First-principles data

We ran r2SCAN on FeAu5 [C2/m] and found that its Fermi-level density of states g(EF) in the presence of SOC is 0.43 per eV per atom.
When BaMg2IrAl [P4/mmm] is calculated with r2SCAN, the Pugh ratio (K/G) is 1.87, the speed of longitudinal sound waves is 4.41 km s⁻¹, the transverse speed of sound is 2.47 km s⁻¹, the average acoustic velocity is 2.75 km s⁻¹, the Debye temperature θD is 279 K and the glass limit of κ_lat is 0.60 W m⁻¹ K⁻¹.